DFT results

crystal & space group & system & theory & remark & result \\
\hline
slab model of the orthorhombic Pbcn Hf0.5Zr0.5O2 (101) surface (free-standing, 12 cation layers) & - & bare slab with cations ordered in alternating Hf and Zr planes, Miller indices for a 4.9 × 5.7 × 5.2 Å cell & PBEsol on r2SCAN+rVV10 geometries & not checked against measurements & surface energy (mean of both faces) 1.44 J/m2; energy relative to the bulk monoclinic (P21/c) phase 452.7 meV per cation; energy of the crystal that it was cut from relative to the bulk monoclinic (P21/c) phase 146.2 meV per cation; magnitude of the difference between its faces' vacuum levels 0.06 eV \\
free-standing TiO2(110) thin film (rutile, P42/mnm, 4 cation layers) & - & 4 adsorbed H2O per face in a 2×1 cell (38 Å²) & one-shot HSE06 on r2SCAN+rVV10 orbitals and geometries & the same calculation in r2SCAN+rVV10 missed its lab check & surface energy (mean of both faces, relative to the crystal and free H2O at 0 K) -0.59 J/m2; energy change from the bare film (per H2O taken up, negative if favorable) -0.627 eV \\
free-standing ZrO2 slab (parent phase: polar orthorhombic Pca21, orientation: (100), cation layers: 12) & - & polar along c, both faces bare & PBEsol on r2SCAN+rVV10 geometries & not checked against measurements & surface energy (mean of both faces) 1.46 J/m2; energy relative to the bulk monoclinic (P21/c) phase 248.0 meV per cation; energy of the crystal that it was cut from relative to the bulk monoclinic (P21/c) phase 52.3 meV per cation; magnitude of the difference between its faces' vacuum levels 0.00 eV \\
free-standing HfO2 slab (parent phase: polar orthorhombic Pca21, orientation: (100), cation layers: 8) & - & polarization along c, H2O adsorbed on both sides, 2 per side per 25 Å² surface cell & LDA on r2SCAN+rVV10 geometries & the same calculation in r2SCAN+rVV10 missed its lab check & surface energy (mean of both faces, relative to the crystal and free H2O at 0 K) -0.48 J/m2; energy change from the bare film (per H2O taken up, negative if favorable) -1.888 eV \\
freestanding (100)-oriented cubic fluorite CeO2 (Fm-3m) film 6 cation layers thick & - & H2O uptake: 2 per 29 Å² per face & one-shot HSE06 on r2SCAN+rVV10 orbitals and geometries & the same calculation in r2SCAN+rVV10 missed its lab check & surface energy (mean of both faces, relative to the crystal and free H2O at 0 K) 0.04 J/m2; energy change from the bare film (per H2O taken up, negative if favorable) -1.354 eV \\
unsupported 8-cation-layer slab model of the (0001) surface of α-Al2O3 (corundum, R-3c) & - & indexing cell 4.8 Å × 4.8 Å × 13.0 Å, H2O uptake of 2 per 20 Å² per side & LDA on r2SCAN+rVV10 geometries & the same calculation in r2SCAN+rVV10 missed its lab check & surface energy (mean of both faces, relative to the crystal and free H2O at 0 K) -0.76 J/m2; energy change from the bare film (per H2O taken up, negative if favorable) -1.697 eV \\
CuAl (201) & C2/m & outer planes as cut: AlCu/Al/Al/Al2Cu at depths of 0.0/0.1/0.8/1.6 Å, axes: 12.1 × 4.1 × 6.9 Å & rev-vdW-DF2 & not checked against measurements & surface energy (at mid-range chemical potentials) 1.71 J/m2; surface energy (Al-poor limit) 1.76 J/m2; surface energy (Al-rich limit) 1.66 J/m2 \\